Simulation summary

compound & case & functional & remark & result \\
\hline
indium zinc oxide (amorphous, 5 In per 1 Zn) & O atom (neighbours In at 2.10 Å (which has 5 O), Zn at 2.10 Å (4 O), In at 2.11 Å (6 O), In at 2.40 Å (6 O); 3.01 Å from the defect) at an O vacancy holding one H (charge +1; as H on metal; the missing O was bonded to 4 In; nearest metals In at 2.0 Å, In at 2.4 Å, In at 2.5 Å, In at 2.7 Å and Zn at 3.1 Å) & HSE06 on r²SCAN geometries & such values missed their lab check; a learned potential made the glass & ¹⁷O quadrupole coupling C_Q (eQV_zz/h) 5.03 MHz; asymmetry parameter of the nuclear quadrupole interaction 0.13 \\
amorphous phase of In-Ga-Zn-O with 3:1:1 cation stoichiometry & O atom (bonded to 4 In; 3.72 Å from the defect) at an O vacancy holding one H (charge -1; as H on metal; the missing O was bonded to 2 In, 1 Ga and 1 Zn; nearest metals Zn at 2.0 Å, Ga at 2.1 Å, In at 2.3 Å, In at 2.5 Å and In at 3.2 Å) & r²SCAN & such values missed their lab check; a learned potential made the glass; it may ionize in a larger cell; metals trap two of the electrons, and in HSE06 such forms are almost never as stable as charge +1 & ¹⁷O quadrupole coupling C_Q (eQV_zz/h) 3.92 MHz; asymmetry parameter of the nuclear quadrupole interaction 0.42 \\
indium gallium oxide (amorphous, 2 In per 1 Ga) & O atom (bonded to 2 In and 1 Ga; 3.45 Å from the defect) at two interstitial H from a split H2 (charge 0; as one H on metal and a hydroxyl; the metals nearest to either H are In at 1.7 Å, Ga at 2.5 Å, In at 2.7 Å, In at 2.8 Å and In at 3.0 Å) & LAK on r²SCAN geometries & such values missed their lab check; a learned potential made the glass & ¹⁷O quadrupole coupling C_Q (eQV_zz/h) 4.57 MHz \\
indium gallium oxide (amorphous, 1 In per 1 Ga) & O atom (neighbours Ga at 1.82 Å (which has 5 O), In at 2.19 Å (5 O), In at 2.23 Å (6 O), In at 2.58 Å (7 O); 2.36 Å from the defect) at an O vacancy with one H 2.4 Å away (charge -1; as H on metal; the missing O was bonded to 1 In and 2 Ga; the metals nearest to the vacant site are Ga at 1.3 Å, In at 1.9 Å, Ga at 2.2 Å, Ga at 3.6 Å and In at 3.6 Å) & HSE06 on r²SCAN geometries & such values missed their lab check; a learned potential made the glass; metals trap two of the electrons, and in HSE06 such forms are almost never as stable as charge +1 & ¹⁷O quadrupole coupling C_Q (eQV_zz/h) 2.42 MHz; asymmetry parameter of the nuclear quadrupole interaction 0.34 \\
amorphous In-Ga-Zn oxide (In:Ga:Zn = 2:3:1) & O atom (bonded to 1 In and 2 Ga; to 2 In and 1 Ga without the defect; 3.81 Å from the defect) at an O vacancy (charge +2; the missing O was bonded to 1 In, 2 Ga and 1 Zn; nearest metals Zn at 2.2 Å, Ga at 2.3 Å, Ga at 2.3 Å, In at 2.5 Å and Ga at 3.3 Å) & HSE06 on r²SCAN geometries & such values missed their lab check; a learned potential made the glass; includes a lasting rearrangement of the glass & ¹⁷O quadrupole coupling C_Q (eQV_zz/h) -3.00 MHz \\
amorphous In-Ga-Zn oxide (In:Ga:Zn = 3:2:1) & O atom (bonded to 2 In, 1 Ga and 1 Zn; 3.36 Å from the defect) at interstitial H (charge +1; as a hydroxyl; nearest metals Ga at 2.4 Å, Zn at 2.4 Å, Zn at 2.6 Å, In at 2.6 Å and In at 2.7 Å) & LAK on r²SCAN geometries & such values missed their lab check; a learned potential made the glass; the sign means little, as η is near 1 & ¹⁷O quadrupole coupling C_Q (eQV_zz/h) 3.06 MHz \\
am-In$_2$O$_3$ & O atom (bonded to 3 In; 3.85 Å from the defect) at interstitial H (charge +1; as a hydroxyl; nearest metals In at 2.6 Å, In at 2.7 Å, In at 2.7 Å, In at 2.9 Å and In at 2.9 Å) & r²SCAN & such values missed their lab check; a learned potential made the glass & ¹⁷O quadrupole coupling C_Q (eQV_zz/h) 4.66 MHz; asymmetry parameter of the nuclear quadrupole interaction 0.80 \\
amorphous phase of In-Ga-Zn-O with 2:1:1 cation stoichiometry & O atom (bonded to 2 In, 1 Ga and 1 Zn; 3.99 Å from the defect) at interstitial H (charge -1; as H on metal; nearest metals In at 1.8 Å, Ga at 1.9 Å, Ga at 2.7 Å, Ga at 3.2 Å and In at 3.2 Å) & HSE06 on r²SCAN geometries & such values missed their lab check; a learned potential made the glass; the structure isn't a minimum in HSE06; usually not the lowest form at this charge; includes a lasting rearrangement of the glass & ¹⁷O quadrupole coupling C_Q (eQV_zz/h) 2.99 MHz \\
amorphous phase of In-Ga-Zn-O with 4:1:1 cation stoichiometry & O atom (bonded to 2 In and 1 Zn at 1.85 to 2.23 Å), defect-free, melt-quenched sample 7 & LAK on r²SCAN geometries & such values missed their lab check; a learned potential made the glass & ¹⁷O quadrupole coupling C_Q (eQV_zz/h) 3.87 MHz \\
gallium zinc oxide (amorphous, 1 Ga per 5 Zn) & O atom (bonded to 4 Zn; 3.43 Å from the defect) at interstitial H (charge +1; as a hydroxyl; nearest metals Zn at 2.4 Å, Zn at 2.4 Å, Zn at 2.5 Å, Zn at 2.5 Å and Zn at 2.7 Å) & LAK on r²SCAN geometries & such values missed their lab check; a learned potential made the glass & ¹⁷O quadrupole coupling C_Q (eQV_zz/h) -2.57 MHz \\
amorphous phase of In-Ga-Zn-O with 1:3:6 cation stoichiometry & O atom (bonded to 1 In, 2 Ga and 1 Zn; 4.00 Å from the defect) at an O vacancy holding two H (charge +2; as one H on metal and a hydroxyl; the missing O was bonded to 3 In and 1 Zn; nearest metals In at 2.2 Å, In at 2.4 Å, Zn at 2.5 Å, In at 3.1 Å and In at 3.2 Å) & HSE06 on r²SCAN geometries & such values missed their lab check; a learned potential made the glass & ¹⁷O quadrupole coupling C_Q (eQV_zz/h) -1.34 MHz \\
amorphous In-Ga oxide (In:Ga = 1:2) & O atom (bonded to 1 In and 2 Ga; to 2 In and 2 Ga without the defect; 1.89 Å from the defect) at interstitial H (charge -1; as a hydroxyl; nearest metals Ga at 2.3 Å, Ga at 2.4 Å, Ga at 2.6 Å, Ga at 3.0 Å and In at 3.3 Å) & LAK on r²SCAN geometries & such values missed their lab check; a learned potential made the glass; metals trap two of the electrons, and in HSE06 such forms are almost never as stable as charge +1 & ¹⁷O quadrupole coupling C_Q (eQV_zz/h) 5.04 MHz \\